Simulation summary

r²SCAN on HSE06 geometries predicts that a C_i-Ti_Si pair in 4H-SiC (4H polytype, charge -1, spin 1/2, on the quasi-cubic site of Si, about Cs symmetry, nucleus: Si with 4 C at 1.84 to 1.91 Å, 4.39 Å from the atom with the most spin, mean of 2 alike) (remark: the isotropic part lacks core polarization) has an A_iso(²⁹Si) of -16.0 MHz and an anisotropic ²⁹Si hyperfine constant b (A∥ = a + 2b) of -1.15 MHz.